According to r²SCAN, an H interstitial near the interface of pseudomorphic Al0.25Ga0.75N with GaN(0001) (GaN side of interface 1 ((0001) Ga face, adjoining Al0.25Ga0.75N), distance 5.3 Å, bonded neighbors 1 N for charge +1 and 3 Ga for charge -1) (remark: one site in one model; shallow levels aren't counted) has an equilibrium charge state with EF = E_VBM of GaN of 1 e and a stable charge state at the CBM of GaN of -1 e. At the HSE06 level, interstitial H near the interface of SiO2 with GaN of either polarity (N-face (000-1) GaN/SiO2 interface 2, 4.8 Å on the GaN side, bonded to 1 N in charge state +1, to 3 Ga in charge state -1) (remark: one site in one model; shallow levels aren't counted) shows an equilibrium charge state with EF = E_VBM of GaN of 1 e and a stable charge state at the CBM of GaN of -1 e. At the HSE06 level, interstitial H near the interface of Si3N4 with GaN of either polarity (5.4 Å into the GaN from interface 2, the N face, (000-1), of GaN against Si3N4, bonded to 1 Ga + 1 N at charge +1, bonded to 3 Ga at charge -1) (remark: one site in one model; shallow levels aren't counted) shows an equilibrium charge state with EF = E_VBM of GaN of 1 e and a stable charge state at the CBM of GaN of -1 e. At the HSE06 level, a Ga vacancy near the interface of Al2O3 on GaN(0001) (GaN (0001) Ga-face against Al2O3, interface 1, 0.8 Å into GaN, site bonded to 3 N + 1 O) (remark: one site in one model; shallow levels aren't counted; the defect moves or rebonds away from this site; includes a wider rearrangement of the stack) shows an equilibrium charge state with EF = E_VBM of GaN of 4 e and a stable charge state at the CBM of GaN of -3 e. According to HISS, a Ga dangling bond (backed by three N) with Si in place of the Ga near the interface of Al2SiO5 on GaN(0001) (0.8 Å into the GaN from interface 1, the Ga face, (0001), of GaN against Al2SiO5) (remark: one site in one model; shallow levels aren't counted) has an equilibrium charge state with EF = E_VBM of GaN of 2 e and a stable charge state at the CBM of GaN of 0.00 e. According to HSE06, V_N near the Al0.5Ga0.5N/GaN(0001) interface, with the Al0.5Ga0.5N pseudomorphic (d = 6.2 Å from interface 2 into GaN, (000-1) N-face of GaN abutting Al0.5Ga0.5N, NN: 4 Ga) (remark: one site in one model; shallow levels aren't counted) has an equilibrium charge state with EF = E_VBM of GaN of 3 e and a stable charge state at the CBM of GaN of -1 e. According to HISS, the •Ga≡N3 defect near the HfO2/GaN(0001) interface (in the GaN, 0.7 Å away from interface 1 with HfO2, gallium face (0001)) (remark: one site in one model; shallow levels aren't counted) has an equilibrium charge state with EF = E_VBM of GaN of 1 e and a stable charge state at the CBM of GaN of -1 e.